When C2_ad on the IrAl(110) facet terminated by both Al and Ir in the presence of 15.6 preadsorbed aluminum atoms per nm² (periodic surface cell of 1.02 square nanometres) is calculated with rev-vdW-DF2 (remark: this method missed its lab check on clean surfaces; the surface itself rearranges), the formation energy (against CH4(g) and H2(g)) is 4.31 eV and the change in adsorption energy from the clean surface (positive if weaker) is 0.80 eV.

When the reaction of gaseous HfCl4 with 4 SiH2Cl2(g) to give solid HfSi2, 2 SiCl2(g) and 8 HCl(g) is calculated with rev-vdW-DF2 (remark: this method missed its lab check, putting depositions too far uphill), the electronic reaction energy is 9.39 eV, the reaction free energy with each gas at 1 bar (200 °C) is 6.11 eV, the reaction free energy with each gas at 1 bar (300 °C) is 5.47 eV and the reaction free energy with each gas at 1 bar (400 °C) is 4.83 eV.

We ran ωB97X-D3(BJ) on the gas-phase ligand exchange Ni(Me-amd)2 + AlH3 → NiH(Me-amd) + AlH2(Me-amd) (Me-amd: N,N'-dimethylacetamidinate) and found that its transition-state entropy at 298 K and 1 bar (relative to the separated reactants, triplet path, step 2 of 2) is -147.2 J/(mol K) and its zero-point contribution to the transition-state enthalpy (relative to the separated reactants, triplet path, step 2 of 2) is 12.1 kJ/mol.

When the reaction Ru(cymene)(tmm)* → Ru(CH2C(CH)CH2)(cymene)* + H* on Ru(0001) precovered with 7.5 O per nm² (1.59 nm² cell, cymene: p-cymene, tmm: trimethylenemethane) is calculated with optB88-vdW//rev-vdW-DF2 (remark: the same calculation in rev-vdW-DF2 missed its lab check on clean surfaces' barriers), the activation barrier from the adsorbed reactant is 0.59 eV.

When the oxygen–oxygen complex (O_N–O_i) in beta-silicon nitride (N sublattice position coordinated by 3 Si atoms, mean separation 1.74 Å, total spin magnetization 1 μB (charge state -2), 0 μB (charge state -3)) is calculated with DFT-HSE06 (remark: one charge is never the lowest (negative U)), the transition level above valence band (-2/-3) is 4.63 eV and the transition level below conduction band (-2/-3) is 1.14 eV.

When the THF-loss channel leading to Fe(CO)3⁻ in gas-phase DEA to Fe(CO)3·THF (thf: tetrahydrofuran) is calculated with r2SCAN-D4//ωB97X-D3(BJ) (remark: not checked against measurements; a ground state's spin is unsure), the thermochemical threshold energy at 0 K is -0.78 eV.

When an O atom (bonded to 2 In and 1 Ga at 1.85 to 2.11 Å) in amorphous oxide with a metal composition of In:Ga:Zn = 1:1:2 (pristine structure from quench run 7) is calculated with HSE06 on r2SCAN geometries (remark: such values missed their lab check; a learned potential made the glass), the quadrupole coupling C_Q of ¹⁷O is 5.55 MHz.

When a PKA on the W sublattice of tungsten diselenide (WSe2) (2H stacking, CN = 6 (Se), 150-atom cell, 0 K, cell parameters from r2SCAN+rVV10, launched about 3° from a bond line, towards the bonded atom, 3° off the nearest bond, 131° to c, miss distance 0.1 Å from the Se atom 2.5 Å in front, one MD trajectory, 17.2 eV PKA) is calculated with r2SCAN molecular dynamics, the kinetic energy of the struck atom (at 92.72 fs) is 0.31 eV, the kinetic energy of the struck atom (at 141.89 fs) is 0.04 eV, the kinetic energy of the struck atom (at 209.39 fs) is 0.93 eV, the kinetic energy of the struck atom (at 314.12 fs) is 2.15 eV, the kinetic energy of the struck atom (at 469.79 fs) is 0.16 eV and the kinetic energy of the struck atom (at 709.79 fs) is 0.05 eV.

When the etch step (*GeH)(*Si)2SiH + H2O2(g) → (*Si)2SiH(OH) + *GeH(OH) (H2O2 breaking the Si-Ge dimer bond) on Si0.5Ge0.5(100)(2×1) with two H per dimer (one on each atom) (1.22 nm² surface cell, reaction at Si breaking its 2.46 Å bond, initial-state bond distances 1.49 Å (H), 2.35 Å (Si), 2.36 Å (Si) and 2.46 Å (Ge)) is calculated with r2SCAN+rVV10 (remark: its k-points omit Γ, so the gap may be too wide; one random arrangement of the alloy), the highest occupied level of the slab (before the step, relative to vacuum) is -5.06 eV, the lowest unoccupied level of the slab (before the step, relative to vacuum) is -3.38 eV, the highest occupied level of the slab (after the step, with any gaseous product gone, relative to vacuum) is -5.06 eV and the lowest unoccupied level of the slab (after the step, with any gaseous product gone, relative to vacuum) is -3.35 eV.

When an O atom (bonded to 1 In, 1 Ga and 2 Zn; 2.87 Å from the defect) at interstitial H (charge -1; as a hydroxyl; nearest metals In at 2.5 Å, Zn at 2.6 Å, In at 2.7 Å, In at 2.7 Å and Zn at 2.8 Å) in amorphous In-Ga-Zn oxide (In:Ga:Zn = 1:2:1) is calculated with DFT-r2SCAN (remark: not checked against measurements; a learned potential made the glass; it may ionize in a larger cell; metals trap two of the electrons, and in HSE06 such forms are almost never as stable as charge +1; includes a lasting rearrangement of the glass; without the cell's charged background, about 0.2 eV higher per unit of positive charge; with the core hole its sign may differ), the initial-state O 1s binding-energy shift (relative to its element's mean in the defect-free film) is 0.20 eV and the initial-state O 1s binding-energy shift (relative to the same atom without the defect) is 0.01 eV.

We ran PBE0-D3(BJ)/SMD//B3LYP-D4 on the aqueous cleavage of the Zr-N bond of ZrF3-NH2 (a cluster model of the oxidised surface of a nitride of Zr) by water (3 further explicit waters, in pure water, hydrolysis) (remark: this method missed its lab check; the metal has fewer neighbors than in many solids, so may react far more easily than its film; the metal may hold too few waters; ωB97M-V's barriers on metals are below measured ones) and found that its Gibbs energy barrier at 25 °C (largest rise from the reactants or any minimum reached first) is 53.2 kJ/mol and its log10 of the Eyring rate per bond in s⁻¹ (25 °C, in pure water) is 3.5.

When a free-standing (110) film of 6 cation layers cut from rutile (P42/mnm) SnO2 (2×1 cell, bare, doped with 2 Al for Sn and 1 O vacancy per 43 Å² cell, dopants in the second cation layer) is calculated with one-shot HSE06 on r2SCAN+rVV10 orbitals and geometries (remark: the same calculation in r2SCAN+rVV10 missed its lab check), the segregation energy from the film's middle (negative if favorable) is 0.123 eV per Al.

When Ru randomly substituted for Al in ruthenium aluminide (RuAl) in Pm-3m (defect site fraction 2.8/100 overall, 6% on Al sites, spin-polarized with FM initial guess) is calculated with r2SCAN on PBEsol geometries (remark: this functional tends to overestimate metals' moments), the mean size of an atom's magnetic moment is 0.06 μB and the largest size of an atom's magnetic moment is 1.53 μB.

When the first intermediate in the aqueous cleavage of the Si-Si bond of Si(OH)F-Si on an edge of a ten-atom cage cut from silicon and capped with H, as on a (100) face (a cluster model of silicon) by water (helped by NH3) (3 further explicit waters, etchant at 1 mol/L, associative path; at this point: adduct) is calculated with B3LYP-D4/C-PCM, the Si-Si distance (bond to the leaving group) is 2.369 Å.

When near-interfacial O_i defect in an a-Al2O3/a-InGaZnO4 stack (depth of 0.9 Å in amorphous Al2O3 from interface 2, 2 O neighbor(s) in charge state +2, 3 Al neighbor(s) in charge state -2) is calculated with DFT-HSE06 (remark: one site in one model; the glass itself may hold the carrier; its depth differs with its charge; this method missed its lab check; includes rebonding), the mass-weighted displacement ΔQ between the charge states (+2/+1) is 5.7 amu^½ Å.

We ran RPBE at r2SCAN's lattice on the oxygen–hydrogen complex (O_C–H_i) in 3C-silicon carbide (3C polytype, charge +1, C2v symmetry, local vibrational mode: the 2nd highest of 3) and found that its harmonic wavenumber (90-site cell, one k-point) is 1209 cm-1.